First-principles data

HISS run on VRuCoSi₃ [R3m, No. 160] finished: cell volume per atom = 13.6 Å³ per atom
optB88-vdW run on rock-salt HfN [Fm-3m], +3.6% shear strain between [110] and [001] finished: lowest zone-center optical phonon frequency (negative if imaginary) = 482.4 cm-1